transition-state theory on r2SCAN+rVV10 predicts that isolated Ta(ads) on biaxially strained Au(111) (ε = −1.5%, compressive) (remark: not checked against measurements; the adatom is metastable, as it's lower once it enters or rearranges the surface; the prefactor is assumed, and may be tenfold off; only a scale, as the barrier is under 3 kT) has a per-path rate constant for adatom exchange with a surface atom at 25 °C of 7.6e+11 s⁻¹, a per-path rate constant for adatom exchange with a surface atom at 100 °C of 1.5e+12 s⁻¹, a per-path rate constant for adatom exchange with a surface atom at 250 °C of 3.3e+12 s⁻¹ and a per-path rate constant for adatom exchange with a surface atom at 400 °C of 5.5e+12 s⁻¹.